DFT results

Task: estimate the r2SCAN+rVV10 result for the Cd4ZnBe3S8 (110) surface (P-4).
Answer: surface energy per unit area 0.67 J m⁻²